DFT results

formula, space group, system, observed, method, remark, result
cubic MnGa4, Im-3m, under biaxial strain of +1% in the (110) plane, -, GGA-PBEsol, not the ground state, volume 17.0 Å³/atom
tetragonal HfAu2, I4/mmm, P = 9 GPa, -, r²SCAN, -, lowest optical phonon at the zone centre (negative if imaginary) 108.8 cm⁻¹
RuCo2Ni2Al5, R3m, -, -, HSEsol, -, density of states within about 0.2 eV of the Fermi level 0.168 states/eV per atom; spin polarisation near the Fermi level 14.08 %; largest spin moment on one atom 1.433 μB
rhombohedral MgPb5Se6, R32, -, -, r²SCAN, -, formation energy -0.67 eV/atom
orthorhombic Hf4Fe3Pt, Pmmm, in the ferromagnetic phase, -, rMS-RPBEl, doubtful: it includes the strain energy of another functional's geometry, formation energy -0.51 eV/atom
monoclinic SnSSe, Pm, -, -, LDA, doubtful: it includes the strain energy of another functional's geometry, energy relative to the Pmn21 order 4.683 meV/atom
hexagonal N (elemental nitrogen), P63/mmc, P = 0.5 GPa, N2 (solid) at ambient pressure: refractive index 1.22 (4 K), DD-PBE0, -, onset of strong absorption (10 per μm) 14.63 eV; reflectance at 589 nm 1.710 %; refractive index at 589 nm 1.301; extinction coefficient at 589 nm 0.000; refractive index at 193 nm 1.328; extinction coefficient at 193 nm 0.000
SnPbSeTe, P4/nmm, -1.5% biaxial strain in the (001) plane, -, r2SCAN+rVV10, doubtful, refractive index at 589 nm 4.419; extinction coefficient at 589 nm 3.270